{"formula": "rhombohedral K2Ge(OH)6", "sg": "R-3", "xc": "r2SCAN", "electron occupation of the 2p subshell per oxygen atom": 5.1, "centre of gravity of the occupied O 2p states with respect to the top of the valence band [eV]": -2.02, "electron occupation of the 1s subshell per hydrogen atom": 0.3, "centre of gravity of the occupied H 1s states with respect to the top of the valence band [eV]": -4.92}
{"formula": "trigonal IrSCl", "sg": "P3m1", "xc": "r²SCAN+rVV10", "electron occupation of the 5d subshell per iridium atom": 7.6, "centre of gravity of the occupied Ir 5d states with respect to the top of the valence band [eV]": -2.76, "electron occupation of the 3p subshell per sulfur atom": 4.2, "centre of gravity of the occupied S 3p states with respect to the top of the valence band [eV]": -4.40, "electron occupation of the 3p subshell per chlorine atom": 5.4, "centre of gravity of the occupied Cl 3p states with respect to the top of the valence band [eV]": -4.56}
{"formula": "Cu3GeF8", "sg": "C222", "xc": "r²SCAN+U", "electron occupation of the 3d subshell per copper atom": 9.7, "normalized first moment of the occupied Cu 3d projected density of states about E_F [eV]": -2.28, "electron occupation of the 4s subshell per germanium atom": 0.5, "normalized first moment of the occupied Ge 4s projected density of states about E_F [eV]": -10.94, "electron occupation of the 4p subshell per germanium atom": 0.7, "normalized first moment of the occupied Ge 4p projected density of states about E_F [eV]": -8.31}
{"formula": "Ti2Sn", "sg": "Cmcm", "xc": "r2SCAN", "electron occupation of the 3d subshell per titanium atom": 3.0, "normalized first moment of the occupied Ti 3d projected density of states about E_F [eV]": -1.44, "electron occupation of the 5s subshell per tin atom": 1.4, "normalized first moment of the occupied Sn 5s projected density of states about E_F [eV]": -8.16, "electron occupation of the 5p subshell per tin atom": 3.2, "normalized first moment of the occupied Sn 5p projected density of states about E_F [eV]": -3.07}
{"formula": "In2Sn4Bi", "sg": "Cmmm", "xc": "r2SCAN", "electron occupation of the 5p subshell per tin atom": 2.3, "normalized first moment of the occupied Sn 5p projected density of states about E_F [eV]": -3.19, "electron occupation of the 6s subshell per bismuth atom": 1.9, "normalized first moment of the occupied Bi 6s projected density of states about E_F [eV]": -10.88, "electron occupation of the 6p subshell per bismuth atom": 3.0, "normalized first moment of the occupied Bi 6p projected density of states about E_F [eV]": -2.87}
{"formula": "cubic Sr-In compound Sr11In7", "sg": "Fm-3m", "xc": "r2SCAN", "electron occupation of the 5s subshell per indium atom": 1.5, "normalized first moment of the occupied In 5s projected density of states about E_F [eV]": -4.94, "electron occupation of the 5p subshell per indium atom": 3.1, "normalized first moment of the occupied In 5p projected density of states about E_F [eV]": -1.16}
{"formula": "orthorhombic Ba2Ta2TeO10", "sg": "Pbca", "xc": "r2SCAN", "electron occupation of the 5p subshell per tellurium atom": 1.2, "centre of gravity of the occupied Te 5p states with respect to the top of the valence band [eV]": -5.18, "electron occupation of the 2p subshell per oxygen atom": 5.0, "centre of gravity of the occupied O 2p states with respect to the top of the valence band [eV]": -1.91}
{"formula": "hexagonal Dy-Cu-In compound DyCuIn", "sg": "P-62m", "xc": "r2SCAN", "electron occupation of the 5p subshell per indium atom": 2.5, "normalized first moment of the occupied In 5p projected density of states about E_F [eV]": -2.49}